{"formula": "SmTbMn2O6", "sg": "Pmn21", "xc": "r²SCAN+U+rVV10", "volume [Å³/atom]": 12}
{"formula": "Na5CaSiP", "sg": "P-6m2", "xc": "r²SCAN", "density [g/cm³]": 1.75, "energy above competing phases [meV/atom]": 94, "cohesive energy [eV/atom]": 2.24}
{"formula": "Rb2Pb(SeO4)2", "sg": "R-3m", "xc": "r²SCAN", "density [g/cm³]": 5.20, "cohesive energy [eV/atom]": 3.80}
{"formula": "NbSeI3", "sg": "P2/c", "xc": "HSE", "theoretical band gap [eV]": 1.5}